Simulation summary

BiIrSc in I4mm by r2SCAN+rVV10 -> largest atomic moment 0.15 μB, magnetisation 0.00 T, size of the spin polarisation at Fermi level 3 %, lead of parallel spins over the best other order 2 meV per magnetic atom
B2Co2Y in I4/mmm by r2SCAN+rVV10 -> energy of formation -0.53 eV/atom